Computed values

We ran DD-RSH-CAM on Ba on Mo's site in 3R-MoS2 (space group R3m) (remark: this charge state isn't settled) and found that its d$_{NN}$(Ba–S) at q = -3 is 2.74 Å and its displacement of Ba from the lattice site in charge state -3 is 0.48 Å.